According to DFT-r2SCAN, monoclinic CsRbMgPb (P21/m) has a calculated band gap of 0.31 eV. At the DFT-r2SCAN level, BaCaCuGe3 (Fmmm) shows a volume per atom of 24.3 Å³/atom. According to r2SCAN+rVV10, tetragonal Cs2NbSeBr5 (I4mm) has an electric field gradient (EFG) V_zz at cesium nuclei of -2.61 ×10²¹ V/m², a (V_xx − V_yy)/V_zz at the Cs site of 0.18, a Cs quadrupolar coupling magnitude of 0.216 MHz, a highest Cs NQR frequency of 0.046 MHz, an electric field gradient (EFG) V_zz at niobium nuclei of -9.35 ×10²¹ V/m² and a (V_xx − V_yy)/V_zz at the Nb site of 0.00. At the DFT-r2SCAN level, cubic Pd13S3 (Fd-3m) shows a mass per unit volume of 10.4 g/cm3. At the r2SCAN+rVV10 level, C11H5AuCl2F5N (P-1) shows an electron DOS mass m_de of 2.8 m0, a conduction-band effective DOS at room temperature of 1.2e+20 cm^-3, a ΔE to next CB of 0.01 eV, a hole effective mass of 3.8 m0, a m_dh* of 4.6 m0 and an effective DOS N_v (T = 300 K) of 2.4e+20 cm^-3. According to r2SCAN+rVV10, cubic Y4SnSb3 (Pm-3m) has a plasma energy ħω_p of 3.17 eV, a √⟨v_F²⟩ of 6.41 ×10⁵ m/s and a figure of merit ρ_0λ of 31.9 ×10⁻¹⁶ Ω m². According to r2SCAN+rVV10, monoclinic C5H5CoN2S2 (P21/c) has a mean Co Bader volume of 11.4 Å³, a mean C Bader volume of 10.6 Å³, a mean N Bader volume of 16.9 Å³, a mean H Bader volume of 5.8 Å³ and a mean S Bader volume of 23.0 Å³. At the DFT-r2SCAN level, orthorhombic ZrCoSi2 (Immm) shows a volume per atom of 14.6 Å³/atom.